Simulation summary

We ran r2SCAN meta-GGA on I₄MgRb₂ [P2₁/m, monoclinic] and found that its net magnetization is 0.00 μB/atom.

When ordered Mg₀.₅Zn₀.₅B₁₂C₂ [Imm2, orthorhombic] (temperature: 300) is calculated with r2SCAN meta-GGA, the c-axis lattice thermal conductivity at 300 K from the Boltzmann transport equation with r2SCAN is 22.96 W m-1 K-1 and the increase in κL from natural abundance to isotopically pure at 300 K in r2SCAN is 20.9 %.